Simulation summary

Q: What does DFT (PBEsol) give for cadmium(II) telluride (P6422, hexagonal) (uniaxially strained by -1% along [0001])?
A: The lattice constant a is 4.549 Å, the lattice constant c is 10.18 Å, the density is 6.552 g/cm³, the mean distance to the nearest neighbour is 2.838 Å, the shortest distance from Te to its first shell of neighbours is 2.838 Å and the longest distance from Te to its first shell of neighbours is 2.838 Å.
Experimentally, unstrained CdTe (F-43m) has a density of 5.86 g/cm³ (300 K).

Q: What does r2SCAN meta-GGA give for Pt2Pd3RuSi3 (Pm, monoclinic) (uniaxially strained by -0.75% along [100])?
A: The lattice constant a is 6.100 Å, the lattice constant b is 3.696 Å, the lattice constant c is 6.205 Å, the density is 11.42 g/cm³, the mean distance to the nearest neighbour is 2.410 Å and the shortest distance from Si to its first shell of neighbours is 2.351 Å.

Q: What does PBE+D3(BJ) give for WSTe (R3m)?
A: The lattice constant a is 3.324 Å, the lattice constant c is 19.13 Å, the density is 9.344 g/cm³, the mean distance to the nearest neighbour is 2.523 Å, the shortest distance from Te to its first shell of neighbours is 2.720 Å and the longest distance from Te to its first shell of neighbours is 2.720 Å.

Q: What does DFT (PBEsol) give for InGa4Sb5 (R3m, rhombohedral) (uniaxially strained by -0.5% along [0001])?
A: The lattice constant a is 4.388 Å, the lattice constant c is 53.40 Å, the density is 5.608 g/cm³, the mean distance to the nearest neighbour is 2.655 Å, the shortest distance from Ga to its first shell of neighbours is 2.635 Å and the longest distance from Ga to its first shell of neighbours is 2.669 Å.